First-principles data

## alpha-SnO, Na on the Sn site adjacent to interstitial H
r2SCAN meta-GGA results
remark: at or just beyond a band edge in HSE06
(0/-2) CTL above the VBM: 0.36 eV

## CuYSe<sub>2</sub> (C2/m, No. 12), Ni on the Cu site
DD-RSH-CAM results
(+1/0) CTL above the VBM: 1.30 eV
donor ionization energy (+1/0): 0.95 eV

## K2Mg2AsP (P4mm), As vacancy
DD-RSH-CAM results
(+3/+2) CTL above the VBM: 0.10 eV
(+3/+2) CTL below the CBM: 2.59 eV
(+2/+1) CTL above the VBM: 0.75 eV
(+2/+1) CTL below the CBM: 1.95 eV
(+1/0) CTL above the VBM: 2.35 eV
donor ionization energy (+1/0): 0.34 eV

## Ag2BiSbSe4 (Imma), Bi vacancy
r²SCAN with HSE06 band edges results
acceptor ionization energy (0/-1): 0.00 eV
(0/-1) CTL below the CBM: 0.66 eV
(-1/-2) CTL above the VBM: 0.00 eV
(-1/-2) CTL below the CBM: 0.66 eV
(-2/-3) CTL above the VBM: 0.01 eV
(-2/-3) CTL below the CBM: 0.65 eV